First-principles data

With transition-state theory on r²SCAN+rVV10, we obtain for Hf(NO3)4 adsorbed on a full inhibitor layer of bis(dimethylamino)dimethylsilane (bound by SiMe2(NMe2)2 + H* → SiC4H12N* + C2H7N; 2.1 per nm²) on amorphous SiO2 surface with an OH density of 4.1 nm⁻² (simulation cell cross-section 1.45 nm²) (remark: not checked against measurements; one patch of a glass that a learned potential made; the slab has a lower form; with estimated vibrations) a log10 k_des (k_des in s⁻¹) for desorption of the intact molecule at 150 °C of 12.4.